Calculated properties

strontium nickel arsenide (SrNi2As2) (space group I4/mmm, tetragonal), r2SCAN lattice parameters and atomic positions by PBEsol + Boltzmann transport with a constant mean free path (remark: the same calculation in r2SCAN missed its lab check; so anisotropic that a polycrystal's value can lie far from the mean) => nH(295 K) from the magnitude of the mean Hall coefficient 41.1 ×10²² cm⁻³, Hall mobility at 295 K normalized to a 1 nm mean free path 0.129 cm²/(V s)
LuRh intermetallic (space group Pm-3m, cubic), r2SCAN lattice parameters and atomic positions by r2SCAN + SOC + Boltzmann transport with a constant mean free path (remark: the same calculation in r2SCAN missed its lab check; the mean Hall coefficient's sign depends on the scattering that is assumed) => nH(295 K) from the magnitude of the mean Hall coefficient 18.8 ×10²² cm⁻³, Hall mobility at 295 K normalized to a 1 nm mean free path 0.195 cm²/(V s)
yttrium rhenium boride (Y3ReB7) (space group Cmcm, orthorhombic), r2SCAN cell and atomic positions, with b > c > a by PBEsol + Boltzmann transport with a constant mean free path (remark: the same calculation in r2SCAN missed its lab check; the mean Hall coefficient's sign depends on the scattering that is assumed) => nH(295 K) from the magnitude of the mean Hall coefficient 2.55 ×10²² cm⁻³, Hall mobility at 295 K normalized to a 1 nm mean free path 0.669 cm²/(V s)
AuGa2 intermetallic (space group Fm-3m, cubic), r2SCAN lattice parameters and atomic positions by LAK + Boltzmann transport with a constant mean free path (remark: the same calculation in r2SCAN missed its lab check) => nH(295 K) from the magnitude of the mean Hall coefficient 3.05 ×10²² cm⁻³, Hall mobility at 295 K normalized to a 1 nm mean free path 1.88 cm²/(V s)
yttrium rhodium silicide (YRh3Si2) (space group P6/mmm, hexagonal), r2SCAN lattice parameters and atomic positions by HSE06 + Boltzmann transport with a constant mean free path (remark: the same calculation in r2SCAN missed its lab check; so anisotropic that a polycrystal's value can lie far from the mean) => nH(295 K) from the magnitude of the mean Hall coefficient 1.65 ×10²² cm⁻³, Hall mobility at 295 K normalized to a 1 nm mean free path 2.32 cm²/(V s)
γ′-Cu3Al, r2SCAN cell and atomic positions, with b > c > a by PBEsol + Boltzmann transport with a constant mean free path (remark: the same calculation in r2SCAN missed its lab check) => nH(295 K) from the magnitude of the mean Hall coefficient 13.0 ×10²² cm⁻³, Hall mobility at 295 K normalized to a 1 nm mean free path 0.634 cm²/(V s)
lutetium telluride (Lu8Te) (space group P-62m, hexagonal), r2SCAN lattice parameters and atomic positions by PBEsol + Boltzmann transport with a constant mean free path (remark: the same calculation in r2SCAN missed its lab check; so anisotropic that a polycrystal's value can lie far from the mean) => nH(295 K) from the magnitude of the mean Hall coefficient 2.30 ×10²² cm⁻³, Hall mobility at 295 K normalized to a 1 nm mean free path 1.24 cm²/(V s)
ScPtGa intermetallic (space group Pnma, orthorhombic), crystal structure from r2SCAN, cell edges b, a, c in order of increasing length by PBEsol + Boltzmann transport with a constant mean free path (remark: the same calculation in r2SCAN missed its lab check; so anisotropic that a polycrystal's value can lie far from the mean) => nH(295 K) from the magnitude of the mean Hall coefficient 8.29 ×10²² cm⁻³, Hall mobility at 295 K normalized to a 1 nm mean free path 0.564 cm²/(V s)
Ni2Ga intermetallic (space group P63/mmc, hexagonal), r2SCAN lattice parameters and atomic positions by HSE06 + Boltzmann transport with a constant mean free path (remark: the same calculation in r2SCAN missed its lab check; the lattice has imaginary phonons at 295 K in one or more functionals; so anisotropic that a polycrystal's value can lie far from the mean) => nH(295 K) from the magnitude of the mean Hall coefficient 20.8 ×10²² cm⁻³, Hall mobility at 295 K normalized to a 1 nm mean free path 0.254 cm²/(V s)
Hg2AsF6 (space group C2/m, monoclinic), r2SCAN cell and atomic positions, with b > c > a by HSE06 + Boltzmann transport with a constant mean free path (remark: the same calculation in r2SCAN missed its lab check; without dispersion, so weakly bound layers or chains may lie too far apart; so anisotropic that a polycrystal's value can lie far from the mean; numerically unsure, as it hardly conducts in one direction) => nH(295 K) from the magnitude of the mean Hall coefficient 0.291 ×10²² cm⁻³
Hg (space group R-3m, rhombohedral), r2SCAN lattice parameters and atomic positions by r2SCAN + Boltzmann transport with a constant mean free path (remark: this method missed its lab check; the lattice has imaginary phonons at 295 K in one or more functionals; the bands' parts of the mean Hall coefficient nearly cancel, so unequal scattering could change even its sign) => nH(295 K) from the magnitude of the mean Hall coefficient 7.25 ×10²² cm⁻³, Hall mobility at 295 K normalized to a 1 nm mean free path 0.681 cm²/(V s)
Al5W intermetallic (space group P6322, hexagonal), r2SCAN lattice parameters and atomic positions by r2SCAN + Boltzmann transport with a constant mean free path (remark: this method missed its lab check) => nH(295 K) from the magnitude of the mean Hall coefficient 1.71 ×10²² cm⁻³, Hall mobility at 295 K normalized to a 1 nm mean free path 1.49 cm²/(V s)
4H-Ag (space group P63/mmc), r2SCAN structure by r2SCAN + SOC + Boltzmann transport with a constant mean free path (remark: the same calculation in r2SCAN missed its lab check) => nH(295 K) from the magnitude of the mean Hall coefficient 7.75 ×10²² cm⁻³, Hall mobility at 295 K normalized to a 1 nm mean free path 0.936 cm²/(V s)
NiAs-type PtSb, r2SCAN lattice parameters and atomic positions by HSE06 + Boltzmann transport with a constant mean free path (remark: the same calculation in r2SCAN missed its lab check) => nH(295 K) from the magnitude of the mean Hall coefficient 4.76 ×10²² cm⁻³, Hall mobility at 295 K normalized to a 1 nm mean free path 1.17 cm²/(V s)
LaOs4As12 (space group Im-3), r2SCAN structure by r2SCAN + SOC + Boltzmann transport with a constant mean free path (remark: the same calculation in r2SCAN missed its lab check) => nH(295 K) from the magnitude of the mean Hall coefficient 0.417 ×10²² cm⁻³, Hall mobility at 295 K normalized to a 1 nm mean free path 4.21 cm²/(V s)
iridium silicide (Ir2Si) (space group Pnma, orthorhombic), crystal structure from r2SCAN, cell edges b, a, c in order of increasing length by r2SCAN + SOC + Boltzmann transport with a constant mean free path (remark: the same calculation in r2SCAN missed its lab check) => nH(295 K) from the magnitude of the mean Hall coefficient 8.05 ×10²² cm⁻³, Hall mobility at 295 K normalized to a 1 nm mean free path 0.398 cm²/(V s)
hafnium iridium boride (Hf3Ir5B2) (space group P4/mbm, tetragonal), r2SCAN lattice parameters and atomic positions by HSE06 + Boltzmann transport with a constant mean free path (remark: the same calculation in r2SCAN missed its lab check; so anisotropic that a polycrystal's value can lie far from the mean; numerically unsure, as it hardly conducts in one direction) => nH(295 K) from the magnitude of the mean Hall coefficient 0.137 ×10²² cm⁻³
LiYCu2P2 (space group P-3m1), r2SCAN structure by r2SCAN + Boltzmann transport with a constant mean free path (remark: this method missed its lab check; the bands' parts of the mean Hall coefficient nearly cancel, so unequal scattering could change even its sign) => nH(295 K) from the magnitude of the mean Hall coefficient 0.352 ×10²² cm⁻³, Hall mobility at 295 K normalized to a 1 nm mean free path 1.95 cm²/(V s)
zirconium tin nitride (Zr5Sn3N) (space group P63/mcm, hexagonal), r2SCAN lattice parameters and atomic positions by LAK + Boltzmann transport with a constant mean free path (remark: the same calculation in r2SCAN missed its lab check) => nH(295 K) from the magnitude of the mean Hall coefficient 0.911 ×10²² cm⁻³, Hall mobility at 295 K normalized to a 1 nm mean free path 2.65 cm²/(V s)
Ni2Ta9S6 (space group P-62m), r2SCAN structure by r2SCAN + Boltzmann transport with a constant mean free path (remark: this method missed its lab check; so anisotropic that a polycrystal's value can lie far from the mean) => nH(295 K) from the magnitude of the mean Hall coefficient 0.596 ×10²² cm⁻³, Hall mobility at 295 K normalized to a 1 nm mean free path 1.99 cm²/(V s)
potassium copper selenide (KCu2Se2) (space group I4/mmm, tetragonal), r2SCAN lattice parameters and atomic positions by LAK + Boltzmann transport with a constant mean free path (remark: the same calculation in r2SCAN missed its lab check; so anisotropic that a polycrystal's value can lie far from the mean) => nH(295 K) from the magnitude of the mean Hall coefficient 1.34 ×10²² cm⁻³, Hall mobility at 295 K normalized to a 1 nm mean free path 1.93 cm²/(V s)
NiAs-type ScTe (space group P63/mmc, hexagonal), r2SCAN lattice parameters and atomic positions by r2SCAN + SOC + Boltzmann transport with a constant mean free path (remark: the same calculation in r2SCAN missed its lab check; without dispersion, so weakly bound layers or chains may lie too far apart; so anisotropic that a polycrystal's value can lie far from the mean) => nH(295 K) from the magnitude of the mean Hall coefficient 3.40 ×10²² cm⁻³, Hall mobility at 295 K normalized to a 1 nm mean free path 0.920 cm²/(V s)
zirconium copper silicide (ZrCuSi2) (space group P4/nmm, tetragonal), r2SCAN lattice parameters and atomic positions by r2SCAN + Boltzmann transport with a constant mean free path (remark: this method missed its lab check) => nH(295 K) from the magnitude of the mean Hall coefficient 1.27 ×10²² cm⁻³, Hall mobility at 295 K normalized to a 1 nm mean free path 3.19 cm²/(V s)
Sc6Pb5 (space group Ibam), r2SCAN structure, axes c < a < b by r2SCAN + Boltzmann transport with a constant mean free path (remark: this method missed its lab check) => nH(295 K) from the magnitude of the mean Hall coefficient 0.780 ×10²² cm⁻³, Hall mobility at 295 K normalized to a 1 nm mean free path 1.89 cm²/(V s)